First-principles data

crystal & symmetry & functional & average volume per atom [Å³/atom] \\
\hline
C$_6$MoSi$_2$W$_3$ & P3m1, trigonal & r2SCAN & 11.9 \\
hafnium lead oxide HfPb$_2$O$_6$ & P$\bar{3}$1m, trigonal & r2SCAN & 13.2 \\
Al3PTe2 & I4/mmm & r2SCAN & 23.4 \\
titanium tungsten silicide TiWSi & Pnma, orthorhombic & r2SCAN & 15.2 \\
Cu$_2$GeHgSSe$_2$Te & P1, triclinic & HSE06 & 23.9 \\
YAuNi & Imma & LDA & 16.9 \\
Y2PdAg & Fm-3m & PBEsol & 21.8 \\
TiTa$_2$W intermetallic & C2, monoclinic & BEEF-vdW & 17.4 \\
GeO$_4$Si & C222$_1$, orthorhombic & LDA & 13.5 \\
Ba$_2$O$_6$SeZn & Fm$\bar{3}$m, cubic & MACE-MPA-0+D3(BJ) (machine-learned potential) & 13.0 \\
V2NiPt2Pd & Pmm2 & HSE12 & 13.4 \\
NaLi4NBr2 & R-3m & r2SCAN & 16.5 \\